First-principles data

1. LaCo3CuC (lanthanum cobalt copper carbide) (P6/mmm), B substitutional on C, substitution level 1/6: hybrid DFT (HSE06) electronic DOS in a window of about ±0.4 eV centered on the Fermi energy 0.356 states/eV per atom
2. Ba-Mg-Zn-Al compound BaMgZn2Al2 (P-3m1), neutral Al vacancy, simulation box of 24 atoms: DFT (r2SCAN) electronic DOS in a window of about ±0.4 eV centered on the Fermi energy 0.440 states/eV per atom
3. Ti4ZnN3 (titanium zinc nitride) (P63/mmc): DFT (PBEsol) electronic DOS in a window of about ±0.4 eV centered on the Fermi energy 0.468 states/eV per atom, G_Hill 127.1 GPa, Young's modulus E in the Hill approximation 315.1 GPa, elastic tensor component C11 403.2 GPa, elastic tensor component C12 105.2 GPa, elastic tensor component C13 120.3 GPa
4. Fe3Co2Ni3 (P4mm): vdW-DF-cx electronic DOS in a window of about ±0.4 eV centered on the Fermi energy 1.185 states/eV per atom, spin polarization around the Fermi energy -40.31 %, largest single-site spin moment (m_max) 2.480 μ_B
5. Co5NiSe8 (cobalt nickel selenide) (I-4m2), neutral Ni-on-Se antisite (next to 4 Co), simulation box of 28 atoms: DFT (PBEsol) electronic DOS in a window of about ±0.4 eV centered on the Fermi energy 0.746 states/eV per atom, spin polarization around the Fermi energy -10.71 %, total magnetic moment per cell 2.246 μ_B, largest single-site spin moment (m_max) 1.268 μ_B
6. Zr6PtGe2 (zirconium platinum germanide) (P31m), neutral Zr vacancy (4-fold site), simulation box of 27 atoms: TM electronic DOS in a window of about ±0.4 eV centered on the Fermi energy 0.954 states/eV per atom
7. W-Al compound WAl5 (P6322), Mo substitutional on W, substitution level 1/6: TPSS electronic DOS in a window of about ±0.4 eV centered on the Fermi energy 0.195 states/eV per atom
8. La-Y-Sn compound La3Y2Sn3 (P63/mcm), neutral Y-on-Sn antisite, simulation box of 32 atoms: SCAN+rVV10 electronic DOS in a window of about ±0.4 eV centered on the Fermi energy 0.942 states/eV per atom
9. ordered Mg0.875Zn0.125 (P-6m2), neutral Zn-on-Mg antisite (site 1 of 3), simulation box of 48 atoms: HISS (remark: doubtful) electronic DOS in a window of about ±0.4 eV centered on the Fermi energy 0.269 states/eV per atom
10. NpOs2Si2 (neptunium osmium silicide) (I4/mmm), Pt substitutional on Os, substitution level 1/10: vdW-DF2 electronic DOS in a window of about ±0.4 eV centered on the Fermi energy 0.985 states/eV per atom, spin polarization around the Fermi energy 48.63 %, total magnetic moment per cell 16.63 μ_B, largest single-site spin moment (m_max) 3.421 μ_B
11. Mg-In-Sn compound Mg4In4Sn (I4/mmm), neutral Sn self-interstitial, simulation box of 27 atoms: DFT (PBEsol) electronic DOS in a window of about ±0.4 eV centered on the Fermi energy 0.392 states/eV per atom
12. Ti-Ag-Al compound TiAgAl2 (I-4m2): HSEsol electronic DOS in a window of about ±0.4 eV centered on the Fermi energy 0.616 states/eV per atom
13. Sc2SiTe (R-3m): r²SCAN+D3(BJ) electronic DOS in a window of about ±0.4 eV centered on the Fermi energy 0.192 states/eV per atom
14. Mg-Zr-Ir-Co compound MgZrIrCo (F-43m), Ni substitutional on Co, substitution level 1/8: DFT (PBEsol) electronic DOS in a window of about ±0.4 eV centered on the Fermi energy 0.478 states/eV per atom, spin polarization around the Fermi energy 3.25 %, largest single-site spin moment (m_max) 0.213 μ_B
15. TaW3SSe7 (Cm): rev-vdW-DF2 electronic DOS in a window of about ±0.4 eV centered on the Fermi energy 0.269 states/eV per atom
16. Hf2CN (I41/amd): DFT (r2SCAN) electronic DOS in a window of about ±0.4 eV centered on the Fermi energy 0.207 states/eV per atom
17. WSnTe4 (tungsten tin telluride) (P1): DFT-LDA electronic DOS in a window of about ±0.4 eV centered on the Fermi energy 0.606 states/eV per atom
18. La2CoGe2 (C2/m): optB88-vdW electronic DOS in a window of about ±0.4 eV centered on the Fermi energy 0.843 states/eV per atom
19. Nb4SnC2S (P-6m2), neutral C-on-S antisite, simulation box of 32 atoms: DFT (r2SCAN) electronic DOS in a window of about ±0.4 eV centered on the Fermi energy 0.430 states/eV per atom
20. Y5Ir2Sb (yttrium iridium antimonide) (I4/mcm), La substitutional on Y (3-fold site), x_La = 5%: HSE12s electronic DOS in a window of about ±0.4 eV centered on the Fermi energy 0.715 states/eV per atom
21. Sr-Pd-In compound SrPdIn (P31m), neutral In vacancy, simulation box of 27 atoms: hybrid DFT (HSE06) electronic DOS in a window of about ±0.4 eV centered on the Fermi energy 0.447 states/eV per atom
22. Sr-Ag-Zn-In compound Sr2Ag4Zn3In (C222): DFT (PBEsol) electronic DOS in a window of about ±0.4 eV centered on the Fermi energy 0.480 states/eV per atom
23. Y2Ru3CoSi4 (yttrium ruthenium cobalt silicide) (P-4m2), neutral Co-on-Ru antisite (site 3 of 3), simulation box of 30 atoms: hybrid DFT (HSE06) electronic DOS in a window of about ±0.4 eV centered on the Fermi energy 0.314 states/eV per atom
24. TiNb2TaC4 (titanium niobium tantalum carbide) (P4/mmm), Mo substitutional on Ta, substitution level 1/4: r²SCAN+SOC electronic DOS in a window of about ±0.4 eV centered on the Fermi energy 0.339 states/eV per atom